DFT results

When an O atom (neighbours Ga at 1.86 Å (which has 3 O), Zn at 1.93 Å (5 O), Zn at 1.99 Å (4 O); 3.92 Å from the defect) at an O vacancy holding one H (charge 0; as H on metal; the missing O was bonded to 2 Ga and 2 Zn; nearest metals Ga at 1.8 Å, Ga at 2.1 Å, Zn at 2.5 Å, Zn at 2.9 Å and Zn at 2.9 Å) in a-InGaZnO (In:Ga:Zn = 1:3:6) is calculated with LAK on r2SCAN geometries (remark: not checked against measurements; a learned potential made the glass; this form is never the stable one in HSE06), the ¹⁷O isotropic hyperfine coupling constant is -68.7 MHz, the ¹⁷O HFC tensor principal value of least magnitude is -54.3 MHz, the ¹⁷O hyperfine coupling A_yy (intermediate-magnitude principal value) is -54.6 MHz and the ¹⁷O hyperfine coupling A_zz (largest-magnitude principal value) is -97.4 MHz. We ran LAK with a full core hole on r2SCAN geometries on an O atom (neighbours Zn at 2.04 Å (which has 5 O), In at 2.08 Å (5 O), In at 2.14 Å (6 O), Zn at 2.22 Å (5 O)) in a-InZnO (In:Zn = 2:1) (sample 1, generated by quenching, no defect introduced, smeared by 1 eV, energy axis anchored to the peak position measured for ZnO) (remark: such values missed their lab check; a learned potential made the glass) and found that its O K-edge XANES peak energy (peak 5 of 5) is 544.5 eV. We ran rev-vdW-DF2//r2SCAN+rVV10 on the reaction Zr-O-H* + ZrCl4 → Zr-O-ZrCl3* + HCl (next cycle's ligand exchange; following O-H* + ZrCl4 → O-ZrCl3* + HCl and then O-ZrCl3* + H2O → O-ZrCl2(OH)* + HCl and then O-ZrCl2(OH)* + H2O → O-ZrCl(OH)2* + HCl and then O-ZrCl(OH)2* + H2O → O-Zr(OH)3* + HCl; the grafted Zr is bonded to one O and one OH of the surface) on α-cristobalite SiO2(101) with 4.9 single silanols per nm² (1.63 nm² cell) (remark: r2SCAN+rVV10 missed its lab check on barriers; a lower path may exist) and found that its energy barrier relative to the adsorbed reactants is 1.01 eV, its E_TS relative to the separated reactants is -0.66 eV, its reverse barrier from the adsorbed products is 0.02 eV and its overall barrier height including desorption, max(E_j − E_i) over all states i and later states j is 1.30 eV. We ran r²SCAN on a Zn atom (bonded to 5 O; 3.18 Å from the defect) at an O vacancy (charge +2; the missing O was bonded to 3 In and 1 Zn; nearest metals Zn at 1.3 Å, In at 2.3 Å, In at 2.4 Å, In at 2.9 Å and Zn at 3.2 Å) in amorphous In-Zn oxide (In:Zn = 5:1) (remark: such values missed their lab check; a learned potential made the glass; includes a lasting rearrangement of the glass) and found that its electric quadrupole interaction constant C_Q(⁶⁷Zn) is 13.2 MHz and its electric-field-gradient (EFG) asymmetry η is 0.64. When a carbon substitutional on oxygen paired with a lanthanum substitutional on zirconium in HfZrO4 (Pc) (polar orthorhombic phase, Hf and Zr in alternate (001) planes, charge 0, spin 1/2, on the O site with 1 Hf and 2 Zr at a mean 2.11 Å, about C1 symmetry, nucleus: Zr with 7 O at 2.00 to 2.45 Å and 1 C at 2.18 Å, 2.18 Å from the atom with the most spin) is calculated with DD-PBE0 on HSE06 geometries, the quadrupolar coupling constant of ⁹¹Zr is 75.5 MHz and the local spin population from Voronoi analysis is 0.013 electrons. When the recoil ejection of SiBr from the surface of β-Si3N4(0001) with 6.0 NH2 and 6.0 NH per nm², then modified (NH2 replaced by Br: 0.7 per nm²) (simulated at 0 K in a 1.50 nm² cell, one trajectory: SiBr (3 Si-N bonds to the surface, Si 2.30 Å below the highest atom) kicked as a whole along the outward normal with 64.16 eV, the departing fragment being the kicked atoms plus any ligands held on them, less any that have broken away) is calculated with r2SCAN molecular dynamics, the restoring force acting on the outgoing fragment, t = 36.67 fs is 3.77 eV/Å, the restoring force acting on the outgoing fragment, t = 41.91 fs is 3.47 eV/Å, the restoring force acting on the outgoing fragment, t = 87.02 fs is 0.29 eV/Å and the restoring force acting on the outgoing fragment, t = 105.52 fs is 0.12 eV/Å. When a cadmium substitutional on gallium paired with a nitrogen vacancy defect in wurtzite GaN (charge +1, spin 1/2, about Cs symmetry, nucleus: Ga with 3 N at 1.89 Å, 3.24 Å from the atom with the most spin) is calculated with PBEsol on HSE06 geometries (remark: this charge is never the stable one), the nuclear quadrupole coupling constant (NQCC) of gallium-69 is 87.4 MHz and the local spin population from Voronoi analysis is 0.101 electrons. When the surface reaction Si2H6_ads + Cl_ads → SiH3SiH2_ads + HCl_ads on Si-terminated Mo5Si3(110) is calculated with harmonic transition-state theory on rev-vdW-DF2 (remark: this method missed its lab check on barriers; only an estimate, as no saddle converged; a reactant or product has no intact minimum), the log10 of the reverse reaction rate per site in s⁻¹ at unit coverages and 300 °C is 8.8.